DFT results

Compound; Symmetry; Case; Theory; Remark; Result
MoSeTe; No. 31; -; GGA-PBE; doubtful; electronic DOS in a window of about ±0.2 eV centered on the Fermi energy 0.383 states/eV per atom
Mn3Fe3Zr2N2; P-4m2; -; LDA; -; electronic DOS in a window of about ±0.2 eV centered on the Fermi energy 0.655 states/eV per atom
orthorhombic PtSi; Pnma; -; revTPSS; -; electronic DOS in a window of about ±0.2 eV centered on the Fermi energy 0.231 states/eV per atom
Pb₃Ge; No. 12; -; r²SCAN; -; electronic DOS in a window of about ±0.2 eV centered on the Fermi energy 0.512 states/eV per atom
BaCuNiSb₂; No. 119; on the lattice of BaCuNiAs2; GGA-PBE; -; electronic DOS in a window of about ±0.2 eV centered on the Fermi energy 0.438 states/eV per atom
KLaRu₂O₆; No. 123; -; GGA-PBE; -; "electronic DOS in a window of about ±0.2 eV centered on the Fermi energy 0.674 states/eV per atom; near-EF spin polarization 8.62 %"
epsilon1-Cu3Ge; Pmmn; +1.2% shear strain between [001] and [100]; GGA-PBE; -; "electronic DOS in a window of about ±0.2 eV centered on the Fermi energy 0.281 states/eV per atom; strain energy 0.249 meV atom⁻¹; shear component of the stress tensor 0.547 GPa"
Hf6FeTeS; P-6; -; r²SCAN; -; electronic DOS in a window of about ±0.2 eV centered on the Fermi energy 0.602 states/eV per atom